Simulation summary

Q: What does PBEsol + harmonic transition-state theory on rescaled r²SCAN geometries and vibrations give for Cl migration by the interstitial mechanism in NiSi (space group Pnma) (at rest Cl takes a site of Si and pushes that atom out, in the slowest direction, along [100]) (remark: not checked against measurements; the small cell strains the interstitial, raising its energy; the small cell strains the saddle, raising its energy; one saddle of the network is mostly a move of host atoms, with an assumed prefactor; an unconverged hop may be higher; a lower path may have been missed; most of the impurity would be trapped at vacancies, so a measured diffusivity would be lower; reaching this path from the most stable site may cost more)?
A: The log₁₀[D(100 °C)/(m² s⁻¹)] is -26.3, the log₁₀[D(400 °C)/(m² s⁻¹)] is -17.6, the log₁₀[D(800 °C)/(m² s⁻¹)] is -13.5, the diffusion activation energy Q (from the slope of the Arrhenius plot at 400 °C) is 1.45 eV and the common logarithm of the diffusion frequency factor D₀ in m²/s at 400 °C is -6.8.

Task: estimate the GGA-PBEsol result for the ruthenium vacancy on the Al/Ru-terminated (110) face of RuAl in the CsCl structure (ideal cut) (remark: not checked against measurements; uses lower magnetic states in which it wasn't relaxed).
Answer: effective formation energy for the stoichiometric composition of the bulk at 300 °C, relative to that bulk 0.41 eV

Q: What does harmonic transition-state theory on optB88-vdW//rev-vdW-DF2 give for the reaction Rh(C2H4)2(Cp)* → Rh(C2H4)2* + (Cp)* on Al/Rh-terminated RhAl(110) (remark: the same calculation in rev-vdW-DF2 missed its lab check on barriers; the saddle is mainly another motion than the bond's breaking)?
A: The log10 of the forward rate constant in s⁻¹ at 200 °C is 1.6, the log10 of the forward rate constant in s⁻¹ at 300 °C is 3.5, the log10 of the forward rate constant in s⁻¹ at 400 °C is 4.8, the log10(k_rev/s⁻¹) at 300 °C, per site at unit coverages is -10.0 and the log10 of the reactive sticking coefficient at 300 °C is -6.8.

Task: estimate the r²SCAN result for InP (indium phosphide) (space group F-43m, No. 216) (under a constant hydrostatic pressure of 8 GPa, in tension along [100], other stresses relaxed, stress and strain counted from the hydrostatic state) (remark: not checked against measurements; in r2SCAN an instability sets in before the peak).
Answer: ideal tensile strength (first maximum of the true stress) 24.2 GPa and engineering tensile strain at peak stress 32.5 %

Task: estimate the rev-vdW-DF2 result for the reaction Cu(hfac)2* → Cu(CF3C(O)CC(CF3)O)(hfac)* + H* on Al-terminated θ-CuAl2(001) precovered with 21.9 Cu per nm² (1.83 nm² cell, hfac: hexafluoroacetylacetonate) (remark: this method missed its lab check on clean surfaces' barriers; the surface itself rearranges; counts from the reactant's rearranged layer; the layer is metastable; it binds differently on the clean surface).
Answer: change in apparent activation energy relative to the clean surface, both measured from the gas phase 2.18 eV

Task: estimate the ωB97M-V//ωB97X-D3(BJ) result for gaseous AlCl3(thf) (name: trichloro(tetrahydrofuran)aluminium) (remark: not checked against measurements; the ion is at best metastable).
Answer: vertical detachment energy of the anion (weakly bound fragments) 2.72 eV

Task: estimate the rev-vdW-DF2//r²SCAN+rVV10 result for adsorbed BF3 on a fluorinated monoclinic HfO2 (-111) surface carrying 18.3 F atoms per nm² (coverage 0.76 per nm², intact) (remark: not checked against measurements; the surface is metastable, as it has a lower form; a bond of the surface opens).
Answer: adsorption energy (negative if bound) -0.35 eV

Q: What does GGA-PBEsol give for polar orthorhombic (Pca21) HfO2 with Ni on 6.25% of the cation sites and compensating vacancies on 3.12% of the O sites (stress-free, one quasi-random Hf30Ni2O62 cell, uniform polarization reversal with the polar and spacer layers swapping roles) (remark: not checked against measurements)?
A: The energy difference between the reversed and initial states at fixed dopant positions is 34.6 meV per formula unit and the spontaneous polarization P_s (half the switched charge along c) is 46.0 μC/cm2.

Task: estimate the HSE06 on r²SCAN geometries result for the 3C polytype of SiC (F-43m) with germanium substituting for 6.25% of the silicon at a dopant density of 3.0×10²¹ cm⁻³ (periodic array of neutral dopants, at the undoped r2SCAN lattice, no spin-orbit coupling) (remark: this method missed its lab check).
Answer: computed doping-induced band gap change between the host-like band edges 0.023 eV

Q: What does optB86b-vdW on r²SCAN geometries give for Pt migration by the vacancy mechanism in Ti5Si3 (space group P63/mcm) (on Ti's site, paired with a vacancy of Ti) (remark: the same calculation in r2SCAN missed its lab check; a lower electronic state may exist)?
A: The activation energy of diffusion at a fixed vacancy concentration is 2.21 eV.

Task: estimate the RPBE-D3//r²SCAN+rVV10 result for TiI4 adsorbed on β-Si3N4(0001) with 6.0 NH2 and 6.0 NH per nm² (coverage 0.67 per nm², intact) (remark: not checked against measurements; a bond of the surface opens).
Answer: adsorption energy (negative if bound) -0.77 eV

Q: What does r²SCAN ΔSCF give for an N atom (bonded to 1 Ti at 1.91 Å and 2 Hf at 1.96 to 2.07 Å; 0.1 Å from the defect's centre; 2.0 Å into the amorphous HfO2 from the electrode's outer plane) at an O vacancy (2.1 Å into the amorphous HfO2 from the electrode's outer plane) in a stack of amorphous HfO2 and amorphous SiO2 between TiN(001) electrodes with 1.7 more O per nm² (remark: atoms' shifts narrowly missed their lab check; one small model of the interface; includes a wider rearrangement of the stack; atoms move off their sites)?
A: The N 1s binding energy relative to the Fermi level, calibrated to one measured line is 395.77 eV and the E_B(N 1s) − mean E_B(N 1s, defect-free electrode interior) is -1.41 eV.

Q: What does r²SCAN ΔSCF on r²SCAN+rVV10 geometries give for a Cl atom (bonded to Mo, and to Cu of the surface) of intact adsorbed MoO2Cl2 on adsorbate-free Cu (111) facet (coverage 1.14 per nm²) (remark: not checked against measurements; partly dissociated, with a bond stretched by over 18%; at best metastable, as a reacted form is lower)?
A: The Cl 2p3/2 BE shift (after adding the work function of the surface without adsorbates, reference: Cl attached to Mo in MoO2Cl2 vapor) is -3.04 eV, the ΔBE_initial(Cl 2p3/2) vs. Cl bonded to Mo in MoO2Cl2(g), with Φ of the adsorbate-free surface added is -0.37 eV and the electronic relaxation part of the work-function-corrected chlorine 2p3/2 XPS shift vs. Cl attached to Mo in MoO2Cl2 vapour (Φ of the adsorbate-free surface added) is -2.67 eV.

Task: estimate the r²SCAN result for the (011) twin boundary in monoclinic ZrO2 (remark: may depend on the cell's size).
Answer: shortest O–O interatomic distance 2.48 angstrom, shortest O–Zr separation 2.00 angstrom and shortest Zr–Zr interatomic distance 3.29 angstrom

Task: estimate the ωB97M-V//ωB97X-D3(BJ) result for the gas-phase reaction C6H5NH2 + cyclo[OSiH2OSiH2OSiH2] → C6H5NHSiH2OSiH2OSiH2OH (second reactant: a molecular model of a siloxane ring of three Si; surface modeled: silica) (remark: not checked against measurements).
Answer: activation enthalpy ΔH‡ at 298 K for the singlet pathway from isolated reactants 114.4 kJ mol⁻¹

Q: What does r²SCAN give for a-In-Ga-Zn-O (In:Ga:Zn = 1:3:6) containing an H_i defect (154-atom sample no. 3) (remark: a learned potential made the glass; not checked against measurements)?
A: The all-O-site mean energy relative to the global minimum found, q = +1 is 0.76 eV and the energy scatter (1σ) over all O sites, charge +1 is 0.37 eV.

Task: estimate the LAK on r²SCAN geometries result for an O atom (bonded to 2 In and 1 Ga; 3.88 Å from the defect) at interstitial H (charge +1; as a hydroxyl; nearest metals Ga at 2.3 Å, Ga at 2.5 Å, Ga at 2.6 Å, In at 2.7 Å and In at 3.5 Å) in amorphous indium gallium zinc oxide with an atomic ratio of In:Ga:Zn = 2:2:1 (remark: such values missed their lab check; a learned potential made the glass; includes a lasting rearrangement of the glass).
Answer: ¹⁷O quadrupole coupling constant (C_Q) 6.16 MHz

Task: estimate the r²SCAN result for L21 InPd2Y (r2SCAN structure) (remark: the lattice has imaginary phonons at 295 K in one or more functionals).
Answer: areal ballistic conductance for transport normal to the (001) plane 0.671 ×10¹⁵ S/m², areal ballistic conductance for transport normal to the (110) plane 0.715 ×10¹⁵ S/m² and areal ballistic conductance for transport normal to the (111) plane 0.753 ×10¹⁵ S/m²

Task: estimate the HSE06 result for an Al atom (bonded to 1 F at 1.73 Å and 3 O at 1.74 to 1.75 Å; bonded to the added F; 3.7 Å into the amorphous Al2O3 from the interface) at an O vacancy with added F (charge +1; 2.3 Å into the amorphous Al2O3 from the interface) in a stack of a-Al2O3/a-InGaZnO4 stack (remark: one small model of the interface).
Answer: q_IAO(Al) in the ground state 1.40 e

Q: What does r²SCAN+rVV10 give for the reaction O-H* + Ru(EtCp)(dmpd) → O-Ru(EtCp)* + Hdmpd (Ru(EtCp)(dmpd) = (2,4-dimethylpentadienyl)(ethylcyclopentadienyl)ruthenium) at a full inhibitor layer of (dimethylamino)trimethylsilane (bound by SiMe3(NMe2) + H* → SiC3H9* + C2H7N; 0.7 per nm²) on amorphous SiO2 with a methylated surface, used as a model of SiOCH, having 2.8 Si-CH3 and 1.4 OH per square nanometer (1.45 nm² cell) (remark: one patch of a glass that a learned potential made; the slab may have a lower form)?
A: The Bader charge of the reacting O atom at the transition state is -1.43 e, the Bader charge of the reacting H atom at the transition state is 0.47 e, the Bader charge of the reacting Ru atom at the transition state is 0.81 e and the Bader charge of the reacting C atom at the transition state is -0.17 e.

Q: What does r²SCAN with semicore states give for an In atom (bonded to 6 O at 2.05 to 2.31 Å) in amorphous In-Ga-Zn oxide (In:Ga:Zn = 2:1:1) (defect-free, quenched sample 7) (remark: such values missed their lab check, which had only other elements; a learned potential made the glass)?
A: The ¹¹⁵In C_Q is -299 MHz.

Q: What does HSE06 give for a substitutional boron impurity at the magnesium site paired with the oxygen vacancy (B_{Mg}–V_{O}) in MgO (magnesium oxide) (in its lowest form at each charge) (remark: not checked against measurements)?
A: The minimum principal component of the elastic dipole tensor, charge state +3, Fermi level at the valence band maximum (positive for expansion) is 6.1 eV, the elastic dipole tensor, middle principal component, q = +3, E_F at VBM, positive if the defect expands the lattice is 10.6 eV and the most positive principal value of the elastic dipole tensor for charge state +3, Fermi level pinned at the VBM (positive for an expansive defect) is 15.5 eV.

Task: estimate the CCSD(T)//ωB97X-D3(BJ) result for the appearance of I⁺ from gaseous SiH2I2 under electron impact (co-products: SiH2I + 2 e⁻) (remark: not checked against measurements).
Answer: reaction threshold energy from thermochemistry at 0 K 13.26 eV

Q: What does DD-PBE0 on HSE06 geometries give for a vacancy of Al next to a vacancy of O in θ-Al2O3 (space group C2/m) (charge +2, spin 3/2, on the Al site with 4 O at a mean 1.77 Å and the O site with 3 Al at a mean 1.83 Å, about Cs symmetry, nucleus: Al with 6 O at 1.85 to 1.93 Å, part of the defect, 3.52 Å from the atom with the most spin) (remark: the ground state is unsure)?
A: The ²⁷Al quadrupolar coupling constant is -6.87 MHz and the Voronoi spin population of the atom is -0.023 electrons.

Q: What does r²SCAN on HSE06 geometries give for C on O's site in wurtzite ZnO (space group P63mc) (charge 0, spin 1, about C1 symmetry, nucleus: Zn with 3 O at 1.96 to 1.98 Å and 1 C at 2.05 Å, 2.05 Å from the atom with the most spin)?
A: The C_Q(⁶⁷Zn) is -9.59 MHz and the Voronoi spin population of the atom is 0.096 electrons.

Q: What does HISS give for F on O's site in amorphous InGaZnO4 of low density (5.24 g/cm³) (at an O site originally bonded to Ga at 1.82 Å, Ga at 1.89 Å, Zn at 2.03 Å) (remark: a learned potential made the glass; not checked against measurements; one site in one model)?
A: The energy of reaction of ½F2 with the oxygen vacancy of charge 0 to give a filled site of charge +1 (Fermi level at the bottom of the conduction band, negative if energetically favourable) is -5.25 eV and the energy of reaction of ½F2 with the oxygen vacancy of charge +2 to give a filled site of charge +1 (Fermi level at the bottom of the conduction band, negative if energetically favourable) is -5.14 eV.

Q: What does transition-state theory on optB88-vdW//r²SCAN+rVV10 give for the reaction TiCl4 → TiCl3* + Cl* at a full inhibitor layer of acetylacetone (enol) (bound by Hacac → C5H7O2* + ½ H2; 2.5 per nm²), less one molecule per cell, on bare (0001) face of ruthenium (1.57 nm² cell, gas at 10 Pa) (remark: not checked against measurements; from a constrained structure, not a true saddle; other bonds change too; with estimated vibrations)?
A: The base-10 logarithm of the per-site net rate in s⁻¹ at 150 °C, assuming no competing reactions is 4.3, the base-10 logarithm of the per-site net rate in s⁻¹ at 250 °C, assuming no competing reactions is 3.9 and the base-10 logarithm of the per-site net rate in s⁻¹ at 350 °C, assuming no competing reactions is 1.5.

Q: What does CCSD(T)//PBE0-D3(BJ) give for the gas-phase reaction Al(CH3CH(CH3)O)(C2H5)2 → Al(C2H5)2(CH3) + CH3CHO (remark: not checked against measurements)?
A: The ΔH_rxn at 298 K is 181.5 kJ mol⁻¹.

Task: estimate the transition-state theory on CCSD(T)//PBE0-D3(BJ) with Lindemann falloff result for the gas-phase reaction SiI3OH → SiI2O + HI (remark: the same calculation in ωB97M-V missed its lab check on main-group rates; the saddle lies below the separated products).
Answer: log10(k/s⁻¹) at 300 °C and 100 Pa N2 -7.5

Task: estimate the PBE0-D3(BJ) result for gaseous Sc(OSiMe3)3.
Answer: magnitude of the dipole moment 0.21 D, HOMO level -7.65 eV, computed E_gap (HOMO-LUMO) 5.98 eV, zero-point vibrational energy (ZPVE) 905.1 kJ mol⁻¹, standard molar entropy S°_m(298 K) 808 J/(mol K) and strongest IR band position (harmonic) 969 cm^-1

Q: What does r²SCAN give for an O atom (bonded to 3 In and 1 Zn; 3.35 Å from the defect) at an O vacancy (charge 0; the missing O was bonded to 2 In and 2 Ga; nearest metals Ga at 1.5 Å, Ga at 1.7 Å, In at 2.3 Å, In at 2.4 Å and Ga at 3.4 Å) in amorphous indium gallium zinc oxide with an atomic ratio of In:Ga:Zn = 4:1:1 (remark: such values missed their lab check; a learned potential made the glass; the structure isn't a minimum in HSE06)?
A: The ¹⁷O quadrupole coupling constant (C_Q) is -2.35 MHz and the electric field gradient asymmetry parameter is 0.87.

Q: What does rev-vdW-DF2 give for MoOI2(a) → MoOI(a) + I(a) on the Si-terminated (112) face of the tetragonal polymorph of MoSi2 (remark: this method missed its lab check; the surface itself rearranges; no saddle, as the path falls straight to the products; the top lies below the separated reactants or products)?
A: The peak energy of the proposed reaction pathway with respect to the adsorbed reactant is -0.08 eV.